Calculated properties

With HSE06 (relaxed in HSE06) + transition-state theory with r2SCAN prefactors, we obtain for low-density a-InGaZnO₄ containing one V_O, ρ = 5.53 g cm⁻³ (168-atom cell, configuration 2) (remark: a learned potential made the glass; not checked against measurements) a log10 of the defect's diffusivity in cm²/s (charge +2, at 100 °C) of -23.4, a log10 of the defect's diffusivity in cm²/s (charge +2, at 200 °C) of -18.9, a log10 of the defect's diffusivity in cm²/s (charge +2, at 300 °C) of -16.1 and a log10 of the defect's diffusivity in cm²/s (charge +2, at 400 °C) of -14.1. Calculations on the CH₃NC/Rh(111) adsorption system with RPBE//rev-vdW-DF2 (remark: the same calculation in rev-vdW-DF2 missed its lab check) yield a formation energy (against CH4(g), NH3(g) and H2(g)) of 2.98 eV. With HSE06-D3//r2SCAN+rVV10, we obtain for GaCl3 adsorbed on Si(100)-(2×1), with one OH and one H on each dimer, and every OH on the same side of the row (coverage 0.85 per nm², intact) (remark: not checked against measurements; counts from the monomer, though the vapour can be largely dimers) an adsorption energy (negative if bound) of -1.59 eV. Calculations on a regular Si-O bond near the interface of SiO2 on the polar faces of Al0.25Ga0.75N (1.6 Å into the amorphous SiO2 from interface 1, the metal face, (0001), of Al0.25Ga0.75N against SiO2, total charge 0, reaction: Si-O + H2 → Si-H + H-O) with DFT-HSE06 (remark: one path at one site in one model; may include a change elsewhere in the stack; not checked against measurements) yield an energy of the initial state relative to the neutral site alone and H2 in the gas of 0.05 eV, an energy of the transition state relative to the neutral site alone and H2 in the gas of 1.24 eV and an energy of the final state relative to the neutral site alone and H2 in the gas of -0.35 eV. With DFT-r2SCAN, we obtain for an O atom (bonded to 3 Zn; 3.35 Å from the defect) at interstitial H (charge -1; as a hydroxyl; nearest metals Zn at 2.3 Å, Zn at 2.4 Å, Zn at 2.8 Å, Zn at 2.8 Å and In at 2.8 Å) in amorphous In-Ga-Zn oxide (In:Ga:Zn = 5:1:6) (remark: such values missed their lab check; a learned potential made the glass; it may ionize in a larger cell; metals trap two of the electrons, and in HSE06 such forms are almost never as stable as charge +1; includes a lasting rearrangement of the glass) a quadrupole coupling C_Q of ¹⁷O of 4.08 MHz and a field-gradient asymmetry η of 0.61. With ωB97M-V//ωB97X-D3(BJ), we obtain for gaseous RuCpEt⁻ (doublet, anion of: (cyclopentadienyl)(ethyl)ruthenium) an electronic energy of the quartet relative to the doublet of 0.53 eV. With LAK on r2SCAN geometries, we obtain for a Ga atom (bonded to 5 O; 3.81 Å from the defect) at an O vacancy (charge +2; the missing O was bonded to 4 Ga; nearest metals Ga at 2.1 Å, Ga at 2.1 Å, Ga at 2.1 Å, Ga at 2.2 Å and Ga at 3.3 Å) in amorphous In-Ga mixed oxide with a molar In-to-Ga ratio of 1:2 (remark: such values missed their lab check; a learned potential made the glass) a quadrupole coupling C_Q of ⁷¹Ga of 11.0 MHz. Calculations on EtCOOH adsorbed on bare α-Al2O3(0001) (non-dissociative adsorption, θ = 0.73 nm⁻²) with ωB97M-V//r2SCAN+rVV10 (remark: at best metastable, as a reacted form is lower in r2SCAN+rVV10) yield an adsorption energy (negative if bound) of -1.77 eV. With ωB97M-V//r2SCAN+rVV10, we obtain for methoxo(methyl)bis(methylcyclopentadienyl)hafnium adsorbed on a full inhibitor layer of acetic acid (bound by AcOH + OH* → C2H3O2* + H2O; 3.4 per nm²) on amorphous SiO2 with 4.1 OH per nm² (1.45 nm² cell) (remark: not checked against measurements; one patch of a glass that a learned potential made; the slab has a lower form) a molecular adsorption energy (negative if bound) of -0.98 eV. Calculations on a phosphorus atom occupying an oxygen lattice site in monoclinic zirconium(IV) oxide (at the 4e position, surrounded by 3 zirconium and 1 oxygen atoms averaging 2.21 Å away) with DD-RSH-CAM yield a distance from the P atom to its nearest neighbour, O (charge +5) of 1.55 Å, a displacement of the P atom from the lattice site (charge +5) of 1.30 Å, a distance from the P atom to its nearest neighbour, O (charge +3) of 1.62 Å, a displacement of the P atom from the lattice site (charge +3) of 1.42 Å, a distance from the P atom to its nearest neighbour, O (charge +1) of 1.72 Å and a displacement of the P atom from the lattice site (charge +1) of 1.42 Å. With optB88-vdW//rev-vdW-DF2, we obtain for the reaction Mo(N(CH3)2)4* + O* → Mo(CH3NCH2)(N(CH3)2)3* + OH* on Mo(321) (remark: this method puts whole depositions too far uphill) a reaction energy (each species adsorbed separately) of -0.03 eV. With transition-state theory on rev-vdW-DF2//r2SCAN+rVV10, we obtain for the reaction O-H* + SiMe2(NMe2)2 → O-SiMe2(NMe2)* + HNMe2 (SiMe2(NMe2)2 = bis(dimethylamino)dimethylsilane) on amorphous HfO₂ with 6.7 OH/nm² (surface cell area 1.19 nm², p = 10 Pa) (remark: this method missed its lab check on sticking probabilities; one patch of a glass that a learned potential made; other bonds change too) a log10 of the net rate per site in s⁻¹, ignoring competing reactions (150 °C) of -1.2, a log10 of the net rate per site in s⁻¹, ignoring competing reactions (250 °C) of -1.9, a log10 of the net rate per site in s⁻¹, ignoring competing reactions (350 °C) of -2.3 and a log10 of the net rate per site in s⁻¹, ignoring competing reactions (450 °C) of -2.7. With transition-state theory on ωB97M-V//r2SCAN+rVV10, we obtain for SiH3Cl adsorbed on dimerized Ge(100)-(2×1) surface saturated with one H atom per dimer atom (1.28 nm² of surface per supercell) (remark: not checked against measurements) a log10 of the rate constant of molecular desorption in s⁻¹ (150 °C) of 12.3 and a log10 of the rate constant of molecular desorption in s⁻¹ (250 °C) of 12.9. With RPBE on rescaled rev-vdW-DF2 geometries, we obtain for B in place of one Cu atom 1.0 Å below the Al-terminated θ-CuAl2(001) surface (remark: the same calculation in rev-vdW-DF2 missed its lab check on pure metals) a substitution energy (B taken from gaseous BH3 minus 3/2 H2, Cu returned to solid Cu) of 0.29 eV and a segregation energy (from the like site 3.5 Å deep, negative if this site is favored) of -0.40 eV. With harmonic transition-state theory on rev-vdW-DF2, we obtain for the reaction Ru(tmm)(CO)2* → Ru(tmm)(CO)* + CO* on Al-terminated RuAl(100) (tmm: trimethylenemethane) (remark: this method missed its lab check on barriers; a bond is so stretched that an adsorbate may be little more than its pieces; the barrier may be far too high, as the path may not begin at the reactant's lowest pose) a log10 of the forward rate constant in s⁻¹ (200 °C) of -3.1, a log10 of the forward rate constant in s⁻¹ (300 °C) of -0.4 and a log10 of the forward rate constant in s⁻¹ (400 °C) of 1.4. With ωB97X-D3(BJ), we obtain for gaseous In(OH)2 (name: dihydroxoindium) a zero-point energy of 0.689 eV, a lowest harmonic wavenumber of 136 cm-1 and a highest harmonic wavenumber of 3888 cm-1.